Computed values

r2SCAN run on BaHgO2 (R-3m) finished: electronic dielectric constant = 3.43, minimum optical phonon frequency at q = 0 = 77 cm^-1, highest zone-centre vibrational frequency including the LO shift = 706 cm^-1
r2SCAN run on RbY(SeO4)2 (I-4) finished: electronic dielectric constant = 3.22, minimum optical phonon frequency at q = 0 = 84 cm^-1, highest zone-centre vibrational frequency including the LO shift = 932 cm^-1
r2SCAN run on Ag2MgGeSe4 (I-4) finished: electronic dielectric constant = 7.15
HSE06 run on YBiO3 (R3c) finished: electronic dielectric constant = 4.28, minimum optical phonon frequency at q = 0 = 69 cm^-1, highest zone-centre vibrational frequency including the LO shift = 631 cm^-1
r2SCAN+U run on double perovskite lanthanum magnesium titanate finished: electronic dielectric constant = 4.76, minimum optical phonon frequency at q = 0 = 86 cm^-1, highest zone-centre vibrational frequency including the LO shift = 710 cm^-1
HSE06 run on La3YO6 (R-3) finished: electronic dielectric constant = 3.70, minimum optical phonon frequency at q = 0 = 77 cm^-1, highest zone-centre vibrational frequency including the LO shift = 573 cm^-1
r2SCAN run on La6MoO12 (R-3) finished: electronic dielectric constant = 4.58, minimum optical phonon frequency at q = 0 = 84 cm^-1, highest zone-centre vibrational frequency including the LO shift = 722 cm^-1
r2SCAN0 run on SrZnZr7O16 (P1) finished: electronic dielectric constant = 4.02, minimum optical phonon frequency at q = 0 = 91 cm^-1, highest zone-centre vibrational frequency including the LO shift = 838 cm^-1